ZrIrB4 (space group #55) by DFT-r2SCAN → calculated Eg 0.00 eV
Tl3InCr2Se6 (space group C2/m) by DFT-HSE06 → calculated Eg 0.00 eV
LaAl5 (space group P6/mmm) by DFT-r2SCAN → calculated Eg 0.00 eV
Cs3KMn2Br9 (space group P-3m1) by DFT-HSE06 → calculated Eg 0.00 eV